{"compound": "monoclinic TiCu2Cs2GeS6", "space_group": "C2", "method": "r2SCAN+rVV10", "formation enthalpy [eV atom⁻¹]": -1.01}
{"compound": "trigonal Hg2Mg", "space_group": "P-3m1", "method": "r2SCAN+U+rVV10", "magnetic moment per atom [μB per atom]": 0.00}
{"compound": "hexagonal RhMg2Te3", "space_group": "P63/mmc", "system": "(10-16)-oriented surface", "method": "r²SCAN", "vacuum work function [eV]": 4.12}
{"compound": "Mn(NO3)2", "space_group": "Pa-3", "method": "HSE", "computed smallest direct gap [eV]": 4.32}
{"compound": "orthorhombic V2HfMg2O6", "space_group": "Pnma", "system": "neutral vanadium vacancy, V-rich", "method": "r2SCAN+U", "E_form [eV]": 0.68}
{"compound": "LaMg3Sb3", "space_group": "R-3", "system": "(11-23) surface", "method": "r2SCAN+rVV10", "surface energy per unit area [J/m^2]": 0.57}
{"compound": "RePt8", "space_group": "I4/mmm", "system": "(411) surface", "method": "r²SCAN", "surface energy per unit area [J/m^2]": 1.89}
{"compound": "orthorhombic Al4Ga4GeSiSb4Te2", "space_group": "P222", "method": "r2SCAN+rVV10", "V/N [Å³/atom]": 27.5}
{"compound": "Ba2AgSbTe", "space_group": "P63/mmc", "method": "r2SCAN+rVV10", "magnetic moment per atom [μB per atom]": 0.00}
{"compound": "tetragonal ThNi18O20", "space_group": "P4/nmm", "method": "r2SCAN+U", "magnetic moment per atom [μB per atom]": 0.00}
{"compound": "tetragonal Ir5Mg3Sc8Ba2", "space_group": "I4/mmm", "system": "(001)-oriented surface", "method": "r²SCAN", "surface energy per unit area [J/m^2]": 0.18}
{"compound": "tetragonal ZnAu2Hf4", "space_group": "I4/mmm", "method": "r²SCAN", "V/N [Å³/atom]": 19.4}
{"compound": "monoclinic La2Si2O7", "space_group": "P21/c", "method": "HSE", "remark": "without LO-TO splitting", "ω_max(Γ) [cm^-1]": 1035}
{"compound": "rhombohedral ZrBa4O6", "space_group": "R-3c", "method": "HSE", "computed VBM–CBM gap [eV]": 4.58}
{"compound": "LiBaCuF6", "space_group": "P312", "method": "r2SCAN+U", "B0 [GPa]": 56}
{"compound": "orthorhombic MoRbSbO6", "space_group": "Ima2", "system": "(121)-oriented surface", "method": "r²SCAN", "surface energy per unit area [J/m^2]": 0.89}